At the rev-vdW-DF2 level, the formation of CH3CH(CH3)O* and an adsorbed silicon atom from SiOCH(CH3)2* on silicon/titanium-terminated Ti5Si3(0001) (remark: the program warned about an electronic state) shows a d(O–Si) at the transition state for the bond being cleaved of 2.33 Å, a transition-state imaginary-mode wavenumber with immobile slab atoms, sign dropped of 175 cm-1 and a zero-point energy correction to the forward activation energy of -0.03 eV.

According to rev-vdW-DF2, the fragmentation of surface-bound SiClOCH3 into CH3O and SiCl adsorbates on ZrSi2(021) (Si as the terminating layer, unit cell edges c < a < b) (remark: the barrier may be too low, as DFT didn't follow the whole path) has a d(O–Si) at the transition state for the bond being cleaved of 2.56 Å, a transition-state imaginary-mode wavenumber with immobile slab atoms, sign dropped of 59 cm-1, a net Bader charge on the adsorbate in the activated complex of -0.93 e and a zero-point energy correction to the forward activation energy of -0.02 eV.